Mn11Pb2As6 (space group P-3m1) was studied in r2SCAN, where its crystallographic density D_x equals 6.63 g cm⁻³, its signed distance to the hull of all other phases (positive above) equals 55 meV per atom, its atomization energy per atom equals 3.36 eV atom⁻¹ and its DOS at the Fermi level equals 0.18 per eV per atom. Within r2SCAN+rVV10, Cu2MoTe5 (space group P2) is found to have a formation energy from the elements of -0.09 eV atom⁻¹. the ScPtZn2(021) surface (space group Pmmn) was studied in r2SCAN, where its specific surface energy equals 1.30 J m⁻². PbTi11N11 (space group P4/nmm) was studied in r2SCAN, where its theoretical electronic band gap equals 0.00 eV.